Simulation summary

With PET-OMat-S (machine-learned potential), we obtain for trigonal tantalum chromium carbide (Ta4Cr2C3) (P3m1, #156) a C44 of 75.96 GPa, a ν (Hill average) of 0.294, a polycrystalline longitudinal sound velocity of 5.422 km s⁻¹, an aggregate shear-wave velocity VS of 2.929 km s⁻¹ and a θD from the mean sound velocity of 417.8 K.
With r2SCAN+rVV10, we obtain for trigonal Nb2Sn3S3Se7 (P3m1, #156) an average volume per atom of 23.7 Å³/atom.
With GGA-PBEsol, we obtain for rhombohedral lanthanum iridium oxide (La6IrO12) (R-3, #148) a lattice parameter a of 10.22 Å, a lattice constant c of 9.845 Å, a density of 6.809 g/cm^3 and a mean nearest-neighbor separation of 2.189 Å.
With GGA-PBEsol, we obtain for stannite Cu2CoSnSe4 a density of states within about 0.2 eV of the Fermi energy of 0.543 states/eV per atom, a DOS spin polarization near EF of -45.72 % and a maximum atom-resolved spin moment of 1.785 Bohr magnetons.
Calculations on RbLiGeF6 (P312) with GGA-PBEsol yield a softest optical mode frequency at q = 0 (negative if unstable) of 66.54 cm-1, an average high-frequency dielectric constant of 1.938, a lowest photon energy hν with α ≥ 10 μm⁻¹ of 7.022 eV, a reflectance at 589 nm of 3.128 %, a refractive index n (λ = 589 nm) of 1.430 and an imaginary refractive index (589 nm) of 0.000.
Calculations on rhombohedral Mg2InSbO6 (R3, #146) (+2% uniaxial strain along [0001]) with PET-OMAD-S (machine-learned potential) yield an E_strained − E_unstrained of 2.630 meV/atom and a σ (uniaxial, tension positive) of 3.772 GPa.
Calculations on C4F4S3 (P-1) with rVV10 yield a density of 2.124 g/cm^3, a mean nearest-neighbor separation of 1.514 Å, a lattice parameter a of 6.896 Å, a cell length b of 7.359 Å, a lattice constant c of 7.362 Å and a mean radius of the first coordination shell around the fluorine site of 1.518 Å.
With GGA-PBEsol, we obtain for Mn2Au5 (C2/m) (spins ferromagnetic) a density of states within about 0.4 eV of the Fermi energy of 0.373 states/eV per atom, a DOS spin polarization near EF of -19.42 % and a maximum atom-resolved spin moment of 3.812 Bohr magnetons.